[MS0] RaO (radium oxide) (P63/mmc, hexagonal) (remark: doubtful): hole mass (harmonic mean over directions) = 1.093 m_e
[r²SCAN] Au5LaS4 (gold lanthanum sulfide) (P-1, triclinic): hole mass (harmonic mean over directions) = 0.749 m_e
[r²SCAN] CaF2 (Fm-3m), -3% biaxial strain in the (110) plane: hole mass (harmonic mean over directions) = 1.855 m_e, energy relative to the unstrained cell = 12.64 meV/atom, mean in-plane stress, positive in tension = -5.275 GPa
[PBEsol] Al2Se3 (aluminum selenide) (Pna21, orthorhombic), at 6 GPa: hole mass (harmonic mean over directions) = 0.321 m_e